We ran r²SCAN+rVV10 on As2 Ba1 Be8 P4 in Immm and found that its bulk modulus is 83 GPa.

When CsHo2Te3 in P63/mmc is calculated with r2SCAN, the bulk modulus is 38 GPa.

When potassium cuprate(III) (KCuO2) in Immm is calculated with r²SCAN+U, the bulk modulus is 41 GPa.

When Mn1 Ta1 Te1 in F-43m is calculated with r²SCAN+rVV10, the bulk modulus is 190 GPa.

We ran PBEsol on H1 N1 V2 in P-3m1 and found that its bulk modulus is 258 GPa.

When N2 O5 Zr4 in P1 is calculated with r2SCAN, the bulk modulus is 204 GPa.

We ran r²SCAN+D4 on zirconium ditelluride (ZrTe2) in R-3m and found that its bulk modulus is 22 GPa.

When In1 O8 Sb1 Sn2 in C2/c is calculated with r2SCAN, the bulk modulus is 189 GPa.

We ran r2SCAN on Nb3 Si2 in P4/mbm and found that its bulk modulus is 203 GPa.

We ran r²SCAN+rVV10 on Al4 C3 O3 Sc2 in P-6m2 and found that its bulk modulus is 191 GPa.

When O8 Si1 Sn6 in F-43m is calculated with r2SCAN, the bulk modulus is 43 GPa.

When Bi2 Co1 Ti6 in P-62m is calculated with PBEsol, the bulk modulus is 118 GPa.

We ran r2SCAN on Cl4 Cs2 O2 W1 in Imm2 and found that its bulk modulus is 12 GPa.

When elemental silver (Ag) in Cmcm is calculated with r2SCAN, the bulk modulus is 102 GPa. Experimentally, Ag (fcc, Fm-3m) has a bulk modulus of 101 GPa (298 K).

When gamma-NaAsSe2 is calculated with r²SCAN+rVV10, the bulk modulus is 21 GPa.

We ran r2SCAN on ordered Hf0.5Ti2.5B2N2 in R-3m and found that its bulk modulus is 273 GPa.

When C1 Cl2 N2 Zr4 in P-3m1 is calculated with r²SCAN+D4, the bulk modulus is 74 GPa.

We ran r²SCAN+rVV10 on N2 Sc1 Zr1 in P63/mmc and found that its bulk modulus is 238 GPa.

We ran r2SCAN on C4 N1 Nb4 Sc1 in I4/mmm and found that its bulk modulus is 287 GPa.

When As2 B5 O26 P4 Pt1 V1 in P2 is calculated with r2SCAN, the bulk modulus is 52 GPa.

We ran r²SCAN+U on Cs2 Hf1 Mo3 O12 in R32 and found that its bulk modulus is 78 GPa.

We ran r2SCAN on Bi4 O13 Pt4 in F-43m and found that its bulk modulus is 184 GPa.

When Co5 Ir1 in P-62m is calculated with r2SCAN, the bulk modulus is 245 GPa.

When Cu4Pt3O8 in R-3m is calculated with r²SCAN+U, the bulk modulus is 134 GPa.